Computed values

We ran r2SCAN on Al1 Ga3 O6 (P-1) and found that its vibrational Helmholtz energy A_vib at 50 K is 78 meV atom⁻¹, its vibrational Helmholtz energy A_vib at 100 K is 77 meV atom⁻¹, its vibrational Helmholtz energy A_vib at 200 K is 71 meV atom⁻¹, its vibrational Helmholtz energy A_vib at 298 K is 58 meV atom⁻¹, its vibrational Helmholtz energy A_vib at 600 K is -14 meV atom⁻¹ and its vibrational Helmholtz energy A_vib at 1000 K is -164 meV atom⁻¹.
We ran r2SCAN on ZnGeAsP (I212121) (at 600 K) and found that its lattice thermal conductivity along the a axis within a single 100 nm grain is 4.7 W m-1 K-1, its lattice thermal conductivity along the b axis within a single 100 nm grain is 5.0 W m-1 K-1 and its lattice thermal conductivity κ_L of an individual 100 nm crystallite along the c axis is 4.4 W m-1 K-1.
When hole carriers in B1 Cu1 O2 (I-42d) is calculated with HSE06 + spin-orbit coupling (remark: The holes are so heavy that they may hop rather than move in bands, which the calculation assumes), the absolute Seebeck coefficient S(T = 300 K) at doping level N = 1e+18 cm⁻³ is 817 μV/K, the absolute Seebeck coefficient S(T = 300 K) at doping level N = 1e+19 cm⁻³ is 618 μV/K, the absolute Seebeck coefficient S(T = 300 K) at doping level N = 1e+20 cm⁻³ is 421 μV/K and the absolute Seebeck coefficient S(T = 300 K) at doping level N = 1e+21 cm⁻³ is 234 μV/K.
When BaSm2PdO5 (P4/mbm) is calculated with r2SCAN, the rms displacement of O along c at 298 K is 0.086 Å and the rms displacement of O perpendicular to c at 298 K is 0.093 Å.
We ran PBEsol + spin-orbit coupling on Mg2Pt (I4/mcm) and found that its phonon energy ħω below which 50% of the resistivity ρ(77 K) arises is 12 meV.
When Ca6 Se8 Zr1 (Fm-3m) is calculated with r²SCAN and r²SCAN+rVV10, the high-frequency dielectric constant is 5.40, the ionic permittivity is 6.70, the refractive index is 2.32, the double refraction is 0.000, the reflectance R (hν < E_g) is 0.159 and the electronic polarisability is 57.1 Å³ per formula unit.
When rock-salt ZrC (Fm-3m) is calculated with r2SCAN, the TCR at room temperature is 0.50 % per K, the specific electrical resistance at 77 K is 0.92 uOhm cm, the current-weighted carrier mean free path ℓ (300 K) is 21 nm, the Drude relaxation time at room temperature is 26 fs, the electronic thermal conductivity κ_e at room temperature estimated using the Wiedemann-Franz law is 40 W m-1 K-1 and the ħω_p is 3.2 eV.
We ran r²SCAN + spin-orbit coupling on n-type carriers in TlClO4 (thallium(I) perchlorate) (Pnma) and found that its absolute Seebeck coefficient S(T = 600 K) at doping level N = 1e+18 cm⁻³ is -664 μV/K, its absolute Seebeck coefficient S(T = 600 K) at doping level N = 1e+19 cm⁻³ is -466 μV/K, its absolute Seebeck coefficient S(T = 600 K) at doping level N = 1e+20 cm⁻³ is -274 μV/K and its absolute Seebeck coefficient S(T = 600 K) at doping level N = 1e+21 cm⁻³ is -110 μV/K.